When hexagonal scandium zirconium phosphide (ScZrP2) in P63/mmc is calculated with DFT (r2SCAN), the crystallographic density Dx is 4.43 g/cc, the formation energy with respect to competing phases is 35 meV per atom, the E_coh is 5.72 eV/atom and the N(EF) is 0.31 per eV per atom.

When SnGe in F-43m is calculated with DFT (r2SCAN), the crystallographic density Dx is 5.51 g/cc, the formation energy with respect to competing phases is 26 meV per atom and the N(EF) is 0.00 per eV per atom.

We ran r2SCAN+rVV10 on triclinic (C2H6)(CH4)(HCl)2(PBrF2) in P-1 and found that its crystallographic density Dx is 1.60 g/cc, its formation energy with respect to competing phases is 43 meV per atom and its E_coh is 3.48 eV/atom.

We ran DFT (r2SCAN) on Sc3Ga5 in Pnma and found that its crystallographic density Dx is 5.56 g/cc, its formation energy with respect to competing phases is -16 meV per atom, its E_coh is 3.94 eV/atom and its N(EF) is 0.46 per eV per atom.

We ran DFT-PBEsol on orthorhombic calcium scandium selenide (CaSc2Se3) in Immm and found that its crystallographic density Dx is 4.81 g/cc, its formation energy with respect to competing phases is 64 meV per atom and its N(EF) is 0.47 per eV per atom.

We ran DFT (r2SCAN) on rhombohedral Ba4CaTiNb2O12 in R-3m and found that its crystallographic density Dx is 5.93 g/cc, its formation energy with respect to competing phases is 8 meV per atom and its E_coh is 6.37 eV/atom.

When cubic lithium copper ruthenium oxide (LiCuRu4O8) in F-43m is calculated with DFT (r2SCAN), the crystallographic density Dx is 6.66 g/cc, the formation energy with respect to competing phases is 81 meV per atom, the E_coh is 4.93 eV/atom and the N(EF) is 0.16 per eV per atom.

We ran rev-vdW-DF2 on monoclinic hafnium selenide (HfSe4) in P21/m and found that its crystallographic density Dx is 6.40 g/cc and its formation energy with respect to competing phases is 28 meV per atom.